Calculated properties

Zn₂MgC₃N₆ in C2/m, monoclinic by HSE06 (remark: doubtful: it includes the strain energy of another functional's geometry) -> mixing energy relative to MgCN₂ and ZnCN₂ in the R-3m structure 0.188 meV/atom